DFT results

Crystal, Functional, Remark, "Reaction energy E_rxn, non-interacting separate adsorbates [eV]"
surface reaction CH₃C(C)C(CC)CHCHCC_ads → CH₃C(C)C(C)CHCHCC_ads + C_ads over Ru(0001), optB88-vdW//rev-vdW-DF2, not checked against measurements, -0.60